Computed values

Compound; Symmetry; Theory; Formation energy [eV/atom]
Sb₄Te₃; R-3m, no. 166; r²SCAN+D4; -0.09
WCu₃Ac₄O₁₂; R-3c, no. 167; r²SCAN+U; -2.60
La2Si2O7; P-1; r2SCAN; -3.43
Ti₃O; P6/mmm, no. 191; r2SCAN; -1.49
AlSi2P; R3m; r²SCAN+rVV10; -0.28
AuBa₄AsS₃; P6₃/mmc, no. 194; r2SCAN; -1.98
TeSe2O6; P21/c; HSE06; -0.68
Sr3ZrGe2O9; P-3m1; r2SCAN; -2.84
Sr₃Ge₇Si₅O₂₇; P1, no. 1; HSE06; -2.38
PdLa₂; Fd-3m, no. 227; r2SCAN; -0.51
In₃₁IrSb₃₂; Cm, no. 8; r2SCAN; -0.22
Cu₃TaPo₃Se; Cm, no. 8; r2SCAN; -0.01
W3Au2Si6; Immm; r2SCAN; -0.10
TiV3O4; P-4m2; r2SCAN; -2.27
Sr10Mg9Si10; P-4; r2SCAN; -0.42
Mg3WO6; R-3; r2SCAN; -2.77